Computed values

| Crystal | Case | Method | Remark | O K-edge absorption cross section at the 1st of 3 peaks [Mb] | Absolute height of the 2nd of 3 peaks in the oxygen K-edge absorption spectrum [Mb] | O K-edge XAS peak height (absolute cross section, 3rd of 3 peaks) [Mb] |
|---|---|---|---|---|---|---|
| amorphous In-Ga-Zn oxide (In:Ga:Zn = 2:2:1) | O atom (neighbours Zn at 1.94 Å (which has 4 O), In at 2.17 Å (5 O), In at 2.23 Å (6 O), In at 2.29 Å (6 O)), defect-free, quenched sample 1, 1 eV broadening, energy scale calibrated to ZnO's measured peak | r2SCAN with a full core hole | not checked against measurements; a learned potential made the glass | 0.94 | 0.80 | 0.84 |